Computed values

DFT-PBEsol run on Ni₂La₂Mg (space group #127), neutral V_Ni defect, supercell size: 30 atoms, reference: pure elements (remark: doubtful) finished: defect formation enthalpy ΔHf = 0.60 eV
DFT-PBE run on In₂CO (space group #160), neutral V_C defect, supercell size: 28 atoms, reference: pure elements finished: defect formation enthalpy ΔHf = -1.69 eV
DFT-PBE run on tetragonal TiSrO₃, neutral V_O defect (6-fold site), supercell size: 40 atoms, reference: pure elements (remark: doubtful: it includes the strain energy of another functional's geometry) finished: defect formation enthalpy ΔHf = 5.15 eV
DFT-PBEsol run on BNbO₄ (space group #141), neutral Oᵢ defect, supercell size: 36 atoms, reference: pure elements finished: defect formation enthalpy ΔHf = 3.09 eV
DFT-PBE run on LaYNb2O8 (space group C2), neutral Y interstitial, 24-atom cell, from the pure elements (remark: doubtful: it includes the strain energy of another functional's geometry) finished: defect formation enthalpy ΔHf = 2.92 eV
MACE-MPA-0 (machine-learned potential) run on ordered GaP₀.₅As₀.₅ (space group #160), neutral V_Ga defect (next to 1 As and 3 P), supercell size: 32 atoms, reference: pure elements finished: defect formation enthalpy ΔHf = 2.79 eV
DFT (LDA) run on AlGa₂Sb₃ (space group #119), neutral V_Al defect, 30-atom supercell at -1% equibiaxial strain parallel to (001), pure elements as reservoirs (remark: doubtful: it includes the strain energy of another functional's geometry) finished: defect formation enthalpy ΔHf = 2.38 eV
PBE+D3(BJ) run on GaAlAs2 (space group P3m1), neutral Al interstitial, under -0.8% of biaxial strain in the (0001) plane, 36-atom cell, from the pure elements finished: defect formation enthalpy ΔHf = 2.12 eV
DFT-PBEsol run on AlCuNi (space group #156), neutral Al_Ni defect, supercell size: 27 atoms, reference: pure elements (remark: doubtful: it includes the strain energy of another functional's geometry) finished: defect formation enthalpy ΔHf = -0.66 eV
DFT (r2SCAN) run on Zn₂MgO₃ (space group #146), neutral V_Mg defect (site 1 of 2), supercell size: 24 atoms, reference: pure elements finished: defect formation enthalpy ΔHf = 8.87 eV
DFT-PBEsol run on half-Heusler BiCuMg (space group #216), neutral V_Bi defect, supercell size: 24 atoms, reference: pure elements finished: defect formation enthalpy ΔHf = 2.46 eV
SevenNet-l3i5 (machine-learned potential) run on Ge₂Si (space group #8), neutral Si_Ge defect (next to 4 Ge), Ge-rich environment, 30 atoms per supercell finished: defect formation enthalpy ΔHf = 0.08 eV